Calculated properties

Calculations on a top Ga atom (originally bonded to 3 F and 2 O) carrying 2 NMe2 (the surface has 2 F fewer) on fluorinated β-Ga2O3(010), with 11.6 F per nm² (1.37 nm² cell) with r²SCAN+rVV10 (remark: a state may be metastable; the surface is metastable, as it has a lower form) yield a Bader charge of the Ga atom of 1.88 e, a sum of the Bader charges of the ligands of -0.79 e, a Ga atom outward displacement of 0.17 Å, a d_min(Ga–surface) of 1.88 Å and a no. of Ga-surface bonds left of 3. With r²SCAN+rVV10, we obtain for a top Ga atom (originally bonded to 5 F) carrying 1 Cl (the surface has 1 F fewer) on GaF3(01-12) at its fivefold site (2.01 nm² surface cell) (remark: a state may be metastable) a Bader charge of the Ga atom of 2.17 e, a Ga atom outward displacement of 0.14 Å, a d_min(Ga–surface) of 1.86 Å and a no. of Ga-surface bonds left of 5.